Calculated properties

| Formula | System | Method | Remark | Result |
|---|---|---|---|---|
| bare monoclinic ZrO2(-111) | C atom (in C12H29N3Ta; bonded to N and 3 C) of reacted Ta(NtBu)(NEt2)3 (split into C12H29N3Ta (on O and Zr) and C4H10N (on Zr)), coverage 0.56 per nm² | r2SCAN+rVV10 | other products may be lower | bonded C–N distance 1.46 Å; length of the C–C bond 1.53 Å; Δz above the uppermost heavy atom of the adsorbate-free surface 2.4 Å |
| am-Al2O3 with a surface OH concentration of 7.2 per nm² | C atom (bonded to N and 3 C; one of 2 alike) of intact adsorbed W(NtBu)2(NMe2)2, adsorption density 0.45 nm⁻² | r2SCAN+rVV10 | one small patch, and a learned potential made the glass; the surface is metastable, as it has a lower form; at best metastable, as a reacted form is lower | bonded C–N distance 1.45 Å; shortest C–C bond length 1.53 Å; largest bond length d(C–C) 1.54 Å; Δz above the uppermost heavy atom of the adsorbate-free surface 3.1 Å |
| silylated SiO2 (α-cristobalite, (101) face) with 2.4 –OSi(CH₃)₃ and 2.4 residual OH per nm² | C atom (in a molecule with no bond to the surface; bonded to N and 3 C; one of 2 alike) of intact adsorbed Mo(NtBu)2(NMe2)2, adsorption density 0.61 nm⁻² | r2SCAN+rVV10 | one of several forms of this termination | bonded C–N distance 1.44 Å; length of the C–C bond 1.53 Å; Δz above the uppermost heavy atom of the adsorbate-free surface 1.2 Å |